Computed values

DFT (PBEsol) gives a film, in (001) orientation, of GeO$_2$ (germanium(IV) oxide) (~10 Å thick, outermost O replaced by S) (remark: doubtful) a work function of 5.13 eV. r2SCAN+rVV10 gives the (101) surface of Mg$_4$NiCu intermetallic in P4/mcc (film thickness 6.0 Å) a work function of 3.81 eV. HISS predicts that the (001) surface of LaPdGe2 in Cmcm (8.8 Å film) has a work function of 3.92 eV. DFT (r2SCAN) predicts that a film, in (100) orientation, of SrAu$_5$Zn intermetallic (~11 Å thick, outermost Au replaced by Ag) has a work function of 4.11 eV.